DFT results

Compound	Symmetry	Theory	Result
AuSc₂NpO₈	C2/m, monoclinic	r²SCAN	splitting of the top two valence bands 0.52 eV
ScZr₃Sn₂C₂	P3m1, trigonal	r²SCAN	average Bader volume of Sc 10.9 Å^3; average Bader volume of Zr 14.2 Å^3; average Bader volume of Sn 29.9 Å^3; average Bader volume of C 15.8 Å^3
double perovskite Ba₂DySbO₆	-	r²SCAN	Sb 5p PDOS per atom integrated over occupied states 1.1; centre of gravity of the occupied Sb 5p states with respect to the top of the valence band -4.01 eV; O 2p PDOS per atom integrated over occupied states 5.1; centre of gravity of the occupied O 2p states with respect to the top of the valence band -1.66 eV
CeEuTe6	Amm2	r2SCAN+rVV10	V/N 31 Å3/atom
KSr₂Nb₃O₉	P-3m1, trigonal	r²SCAN	V/N 13 Å3/atom
Rh₂AsO₆	Pnnm, orthorhombic	r²SCAN	ρλ product along the least favorable axis 63.6 ×10⁻¹⁶ Ω m²; spin polarization P of the electric current -100 %
C13H16Ru	P-1	r2SCAN+rVV10	elastic constant C45 0.4 GPa; elastic constant C46 -2.5 GPa; elastic constant C56 -0.4 GPa
CrRhGeO₆	P4₂nm, tetragonal	HSE06	computed band gap 0.1 eV